DFT results

Crystal & Case & Method & Dipole moment [D] & Mean Ru-O bond length [Å] & Mean Ru-C bond length [Å] \\
\hline
gaseous Ru(C8H10)(acac)2 (C8H10 has SMILES C1=CC2C=CC1CC2) & from the crystalline phase in P21 with Z_prim = 8 & rev-vdW-DF2 & 0.79 & 2.069 & 2.180 \\